Computed values

The recoil ejection of AlF from the surface of initially clean Al(111) with 3.6 F atoms added per nm² (outward-normal kick to the whole AlF group, 3 Al-Al and 2 Al-F bonds to the surface, Al 1.57 Å below the highest atom, 0.83 nm² cell, 0 K) was studied in r2SCAN, where its mean Bader charge of the F bonded to it (before the kick) equals -0.94 e.